First-principles data

r2SCAN+rVV10 run on anatase TiO2(001) with a terminal hydroxyl coverage of 4.7 OH/nm², reaction O-H* + TiI4 → O-TiI3* + HI (first ligand exchange), surface supercell of 1.28 nm² finished: length of the new Ti-O bond in the product = 1.71 Å